DFT results

1. thermal ALD of CoSi2 on Si-terminated CoSi2(111) from Co(CH2CHCH2)(CO)3, then SiH4, then H2, doses: 10 Pa for 2 s then 100 Pa for 10 s then 100 Pa for 10 s, with 5 s purges: a mean-field microkinetic model on r2SCAN+rVV10//rev-vdW-DF2 (worse than guessing on published processes) (remark: this model missed its lab check; growth from the precursor alone may be false; the model has no sink for the precursor's carbon, so any that stays limits growth; self-limited growth, with solid SiC favoured) net Co GPC at 200 °C 1.6 atoms/nm², net Si GPC at 200 °C 3.3 atoms/nm²
2. three-pulse thermal ALD process for CoSi with CoCl2 first, SiCl4 second and H2 third on Co- and Si-co-terminated CoSi(100), doses: 10 Pa for 2 s then 100 Pa for 10 s then 100 Pa for 10 s, with 5 s purges: a mean-field microkinetic model on RPBE//rev-vdW-DF2 (worse than guessing on published processes) (remark: this model missed its lab check; growth from the precursor alone may be false; some by-products' volatility is assumed; self-limited growth, off the film's composition; not yet steady) net Co GPC at 100 °C 0.17 atoms/nm², net Si GPC at 100 °C -0.0069 atoms/nm²